First-principles data

| formula | symmetry | experimental value | theory | remark | calculated Eg [eV] |
|---|---|---|---|---|---|
| Tl4PoSe4 | C2/m | - | HSE06 | - | 0.35 |
| CeCuMgS3 | P2_1/m, #11 | - | HSE06 | - | 1.60 |
| Mg2Ni9O13 | C2/m | - | HSE06 | - | 0.00 |
| FeAs2 | Pnnm | band gap = 0.2 eV (marcasite) | HSE06 | - | 1.31 |
| C3InNb4 | P6_3/mmc, #194 | - | r²SCAN | - | 0.00 |
| Ag2BiS4Sc | P2/m, #10 | - | HSE06 | - | 1.49 |
| CuFeZr6 | I4/mmm, #139 | - | r²SCAN | - | 0.00 |
| AuLaPd6 | P4/mmm, #123 | - | r²SCAN | - | 0.00 |
| RuSi2Sr | P2_1/m, #11 | - | r²SCAN | - | 0.00 |
| PbCr5S8 | C2/m | - | HSE06 | - | 0.00 |
| AlCrMnNb | F-43m, #216 | - | HSE06 | - | 0.46 |
| ErLi2Se4Y | P2/m, #10 | - | HSE06 | 4f levels left out | 2.40 |
| ordered Cs0.5Rb0.5CdSb | P4mm, #99 | - | r2SCAN+rVV10 | - | 0.00 |
| PaS3Sc | Cmcm, #63 | - | HSE06 | - | 0.20 |
| Bi2CuSr | I4/mmm, #139 | - | r2SCAN+rVV10 | - | 0.00 |
| KOsONCl5 | P21/m | - | r2SCAN+rVV10 | - | 1.08 |